DFT results

Compound	System	Method	Remark	Threshold recoil energy (at which the Hf leaves as HfFO2) [eV]
reconstructed bare monoclinic HfO<sub>2</sub>(001) with 0.9 nm⁻² of O sites then each taken by 2 F	recoil ejection of HfF from the surface, kick along the outward normal to the entire HfF group with the ligands it shares with neighbours, 5 Hf–O and 1 F–Hf surface bonds, Hf 1.20 Å beneath the top atom, cell area 1.06 nm², 0 K	r²SCAN molecular dynamics	not checked against measurements; may be off, as the trajectory didn't conserve energy well; a weaker kick sends it skimming sideways, and might free it in the end; the threshold for a recoil of one of its atoms alone could be quite different	18.6